DFT results

[r²SCAN] interstitial H in amorphous In-Hf oxide (In:Hf = 5:1), mean over samples (remark: a learned potential made the glass; the activation energy is too high, to judge by measurements on In-Ga-Zn oxides): long-range migration enthalpy E_m from the ground-state site, q = +1 = 1.28 eV
[HISS] hydrogen interstitial (H_i) in a-In-Sn-Zn-O with In:Sn:Zn = 1:1:1, 150-atom sample no. 6 (remark: a learned potential made the glass; the activation energy is too high, to judge by measurements on In-Ga-Zn oxides): long-range migration enthalpy E_m from the ground-state site, q = +1 = 1.60 eV